Calculated properties

## ordered LuMo0.5W0.5N3 [R3, no. 146]
r²SCAN results
photon energy at which the absorption coefficient reaches 10 μm⁻¹: 1.936 eV
reflectance R at λ = 589 nm: 42.46 %
real refractive index (589 nm): 4.517
real refractive index (193 nm): 2.264
extinction coefficient κ (λ = 193 nm): 1.557

## Sc10Bi5Sb3Te2 [Amm2, no. 38]
r2SCAN-L results
electronic density of states near the Fermi level (within about 0.4 eV): 0.360 states/eV per atom

## Hg4Se3S [Cm]
LDA results
remark: doubtful: it includes the strain energy of another functional's geometry
ΔHf: -0.14 eV atom⁻¹

## ZrGe2 [P6222, no. 180]
HSE06 results
elastic stiffness coefficient c33: 336.8 GPa
elastic stiffness coefficient c44: 76.41 GPa
Poisson's ratio (Hill): 0.190
polycrystalline P-wave velocity: 5.900 km/s
isotropic aggregate VS: 3.652 km/s
ΘD (elastic): 458.1 K

## Co2Pt2Ni3Al7 [P4/mmm, no. 123], under biaxial strain of +2% in the (001) plane
r²SCAN results
remark: doubtful: the cells may be in different spin or electronic states, so their differences needn't come from the stated change
electronic density of states near the Fermi level (within about 0.4 eV): 0.390 states/eV per atom

## MnHgBr2 [C2/m, no. 12], lattice fixed to that of MnHgCl2
PBEsol results
maximum site-projected spin moment: 4.189 μB

## TaMo [Fd-3m, no. 227], lattice fixed to that of WMo
PBEsol+SOC results
remark: doubtful
mean Fermi speed: 7.324 10⁵ m/s

## CS2 [Cmce, no. 64]
r2SCAN+D3(BJ) results
photon energy at which the absorption coefficient reaches 10 μm⁻¹: 3.384 eV
reflectance R at λ = 589 nm: 16.89 %
real refractive index (589 nm): 2.396
extinction coefficient κ (λ = 589 nm): 0.000
real refractive index (193 nm): 1.245
extinction coefficient κ (λ = 193 nm): 0.048

## Zr5Al2B3 [R-3m], on the lattice of Zr5Al2C3
r²SCAN results
mean distance to the closest neighbouring atom: 2.468 angstrom
mean distance between the boron site and the 6 closest atoms: 2.359 angstrom

## CrSO4 [C2/c, no. 15]
vdW-DF-cx results
net spin moment: 0.67 μB/atom

## U2CoS5 [C2/c, no. 15], under biaxial strain of +1.5% in the (001) plane
PBEsol results
cell parameter a: 14.33 angstrom
lattice parameter b: 5.853 angstrom
length of lattice vector c: 6.829 angstrom
theoretical density: 8.127 g/cm^3
mean distance to the closest neighbouring atom: 2.462 angstrom
smallest first-neighbour distance of sulfur: 2.361 angstrom

## Hf4FeCuP2 [Pm], +3% uniaxial strain along [001], other dimensions held
AM05 results
electronic density of states near the Fermi level (within about 0.2 eV): 0.633 states/eV per atom